Simulation summary

At the rev-vdW-DF2 level, BH$_{2}$OCH(CH$_{2}$N(CH$_{3}$)$_{2}$)(CH$_{3}$)(ad) on the copper (111) crystal face shows a shortest bond from adsorbate B to surface Cu of 2.20 Å, a shortest bond from adsorbate H to surface Cu of 1.74 Å, a longest B-H bond length within the adsorbate of 1.28 Å, a B-O bond length within the adsorbate of 1.40 Å, a O-C bond length within the adsorbate of 1.43 Å and a C-C bond length within the adsorbate of 1.52 Å.